First-principles data

compound, symmetry, functional, result
Sr2Ca3Bi4, P21/c, r2SCAN+rVV10, mean Bader basin volume (Sr) 22.0 Å³; mean Bader basin volume (Ca) 15.9 Å³; mean Bader basin volume (Bi) 52.6 Å³
Sc2Ni3CuSi4, "P-4m2, #115", DFT (r2SCAN), mean Bader basin volume (Sc) 10.9 Å³; mean Bader basin volume (Ni) 15.1 Å³; mean Bader basin volume (Cu) 13.4 Å³; mean Bader basin volume (Si) 14.4 Å³